DFT results

compound & system & theory & shortest non-bonded adsorbate P to surface O distance [Å] & largest P-H bond length change upon adsorption [Å] \\
\hline
PH$_{3}$ adsorbed on α-cristobalite SiO$_{2}$(101) with 4.9 Si-H per nm² & intact molecule, surface coverage 0.61 nm^-2 & r2SCAN+rVV10 & 3.46 & -0.002 \\